Simulation summary

| compound | symmetry | theory | energy of formation [eV/atom] |
|---|---|---|---|
| ordered Cs₂AuSb₀.₅P₀.₅ | Amm2 | TM | -0.46 |